Task: estimate the result of a mean-field microkinetic model on r²SCAN+rVV10//rev-vdW-DF2 (worse than guessing on published processes) for thermal ALD growth of ruthenium on the Ru(10-11) surface by sequential exposure to Ru(C6H6)(1,3-cyclohexadiene) and H2O (doses: 10 Pa for 2 s then 100 Pa for 10 s, with 5 s purges, chd: 1,3-cyclohexadiene) (remark: this model missed its lab check; the model has no sink for the precursor's carbon, so any that stays limits growth; no sign that the precursor is stable; near this end, growth that counts as self-limited may still rise with the dose).
Answer: upper bound of the ALD temperature window, 50–400 °C scan 400 °C